Simulation summary

crystal  space group  method  formation energy [eV/atom]
trigonal Tl3AcAs2O6  P-3m1, trigonal  r2SCAN  -1.67
monoclinic NiIr2F8  C2/m, monoclinic  r2SCAN+U  -1.59
Na2CdFeCl6  P1  r2SCAN+U  -1.58
triclinic K2Cu3Ge5O14  P-1, triclinic  r2SCAN  -1.60